Calculated properties

amorphous Al2O3 with 7.2 OH per nm², reaction MoF6 → MoF5* + F* at a full inhibitor layer of ethanol (bound by EtOH + OH* → C2H5O* + H2O; 5.4 per nm²), less one molecule per cell,, 1.11 nm² cell, gas at 10 Pa; transition-state theory on r2SCAN+rVV10 (remark: not checked against measurements; one patch of a glass that a learned potential made; other bonds change too; the inhibitors move aside, over an unknown barrier; the product can fall back, so it assumes a further step that takes 1 s; the slab has a lower form; with estimated vibrations); log10 of the site-normalized net reaction rate in s⁻¹ at 250 °C, with competing channels neglected -5.5
amorphous SiO2 with 4.1 OH per nm², reaction [C7H5O2]* + MoCl5 → Cl* + [C7H5O2]MoCl4 at a full inhibitor layer of benzoic acid (bound by PhCOOH + OH* → C7H5O2* + H2O; 3.4 per nm²), less one molecule per cell,, 1.45 nm² cell, gas at 10 Pa; transition-state theory on HSE06-D3(BJ)//r2SCAN+rVV10 (remark: not checked against measurements; one patch of a glass that a learned potential made; the slab has a lower form; with estimated vibrations); log10 of the surface reaction rate constant relative to the adsorbed state, k in s⁻¹, T = 400 °C -4.4
amino-functionalized HfO2(001) (monoclinic phase, μ-NH2 coverage 3.8/nm², μ-OH coverage 3.8/nm²), reaction N-H* + HfCl4 → N-HfCl3* + HCl, cell footprint 1.06 nm²; HSE06-D3(BJ)//r2SCAN+rVV10 (remark: not checked against measurements; the slab has a lower form); energy of the adsorbed products relative to the separated reactants -1.70 eV; reaction energy between isolated reactants and isolated products -1.26 eV; energy cost of desorbing the volatile by-product 0.45 eV
bare W(110) surface, MoF6 adsorbed on a full inhibitor layer of ethanol (bound by EtOH → C2H5O* + ½ H2; 6.7 per nm²), cell footprint 1.48 nm²; transition-state theory on optB88-vdW//r2SCAN+rVV10 (remark: not checked against measurements; it binds more strongly between the inhibitors; the adsorbed precursor is ionized, so this holds only at about one per cell; with estimated vibrations); kB T² d ln k_des/dT for molecular desorption at 400 °C 1.66 eV; log10 of the molecular desorption rate constant in s⁻¹ at 250 °C -0.7; log10 of the molecular desorption rate constant in s⁻¹ at 400 °C 2.9; log10 of the molecular desorption rate constant in s⁻¹ at 550 °C 5.1
bare Ru(10-10) surface, reaction Hf(NMe2)4 → Hf(NMe2)3* + NMe2* (Hf(NMe2)4 = tetrakis(dimethylamido)hafnium) at a full inhibitor layer of aniline (bound by aniline → C6H6N* + ½ H2; 3.3 per nm²), cell footprint 0.92 nm²; r2SCAN+rVV10 (remark: r2SCAN+rVV10's magnetism here may be an artefact; the inhibitors move aside, over an unknown barrier); TS bond length of the reacting Hf–N pair 2.97 Å; TS bond length of the reacting Hf–Ru pair 4.19 Å; TS bond length of the reacting N–Ru pair 2.07 Å
bare Cu(111) surface, reaction Ru(EtCp)2 → Ru(EtCp)* + EtCp* (Ru(EtCp)2 = bis(ethylcyclopentadienyl)ruthenium) at a full inhibitor layer of octylphosphonic acid (bound by OctPO3H2 → PC8H18O3* + ½ H2; 5.4 per nm²), cell footprint 1.48 nm², gas pressure set to 10 Pa; transition-state theory on rev-vdW-DF2//r2SCAN+rVV10 (remark: not checked against measurements; a surface atom is drawn up, over an unknown barrier; from a constrained structure, not a true saddle; the inhibitors move aside, over an unknown barrier; with estimated vibrations); log10 of the surface reaction rate constant relative to the adsorbed state, k in s⁻¹, T = 250 °C -73.8
bare Mo(110), reaction Mo(CO)6 → Mo(CO)6* (between the inhibitors) at a full inhibitor layer of 2,2,6,6-tetramethyl-3,5-heptanedione (enol) (bound by Hthd → C11H19O2* + ½ H2; 1.3 per nm²), 1.54 nm² cell, gas at 10 Pa; transition-state theory on rev-vdW-DF2//r2SCAN+rVV10 (remark: not checked against measurements; from a constrained structure, not a true saddle; the top may be a constrained point on the way into the layer; with estimated vibrations); log10 of the site-normalized net reaction rate in s⁻¹ at 150 °C, with competing channels neglected -0.2; log10 of the site-normalized net reaction rate in s⁻¹ at 250 °C, with competing channels neglected -0.7; log10 of the site-normalized net reaction rate in s⁻¹ at 350 °C, with competing channels neglected -1.1
TiN(111) with a full layer of O in the places of the next N, and H on one O in three, carrying the product of O-H* + MoO2Br2 → O-MoO2Br* + HBr, reaction MoO2Br* + H2 → MoHOBr(OH)*, cell footprint 0.93 nm²; r2SCAN+rVV10 (remark: other bonds change too; the reference surface relaxed to a lower form); Bader charge of the reacting Mo atom at the transition state 2.22 e; Bader charge of the reacting O atom at the transition state -1.16 e
bare Pt(111) surface, reaction Ru(tmm)(CO)3 → Ru(tmm)(CO)3* (between the inhibitors; Ru(tmm)(CO)3 = tricarbonyl(trimethylenemethane)ruthenium) at a full inhibitor layer of pyridine (bound by pyridine → C5H4N* + ½ H2; 4.2 per nm²), less one molecule per cell,, cell footprint 1.67 nm², gas pressure set to 10 Pa; transition-state theory on r2SCAN+rVV10 (remark: not checked against measurements; from a constrained structure, not a true saddle; the inhibitors move aside, over an unknown barrier; the top may be a constrained point on the way into the layer; with estimated vibrations); log10 of the site-normalized net reaction rate in s⁻¹ at 150 °C, with competing channels neglected -2.4; log10 of the site-normalized net reaction rate in s⁻¹ at 250 °C, with competing channels neglected -2.3; log10 of the site-normalized net reaction rate in s⁻¹ at 350 °C, with competing channels neglected -2.1
Si(100)-(2×1), with one H on each dimer atom, carrying the product of Mo(cht)(CO)3 → Mo(cht)(CO)2* + CO, reaction Mo(cht)(CO)2* + H2 → Mo(cht)(CO)(H2)* + CO, cell footprint 1.18 nm²; HSE06-D3(BJ)//r2SCAN+rVV10 (remark: not checked against measurements); energy of the adsorbed products relative to the separated reactants 0.96 eV; reaction energy between isolated reactants and isolated products 1.16 eV; energy cost of desorbing the volatile by-product 0.20 eV